Calculated properties

Formula	Symmetry	Method	Result
Li<sub>6</sub>NBr<sub>3</sub>	P2<sub>1</sub>/c, no. 14	HSE	calculated least direct gap 3.48 eV
Li5CuO2(O2)3	Amm2	GGA-PBE	energy of formation -1.09 eV/atom